Simulation summary

crystal; space group; theory; remark; magnetic moment [μB per atom]
ZnMnSn; P4/nmm, No. 129; r²SCAN; not the ground state; 1.15
manganese distannide; I4/mcm, No. 140; GGA-PBEsol; -; 0.68